* ordered In0.625Al0.375N (C2/m), biaxially strained by +0.5% in the (010) plane: r2SCAN m_h* (harmonic average over directions) 0.697 m_e, E_strain 0.686 meV atom⁻¹, average in-plane normal stress (+ tensile, − compressive) 2.261 GPa
* Al2Ga2ScN5 (R3m): PBE computed smallest direct gap 2.409 eV
* AlGaNP (P3m1): PET-OMAD-S (machine-learned potential) V/N 15.2 Å3/atom
* ordered Ga0.8Al0.2P (Imm2), (010) biaxial strain, ε_∥ = -1.5%, ε_⊥ = 0: PBEsol computed smallest direct gap 1.466 eV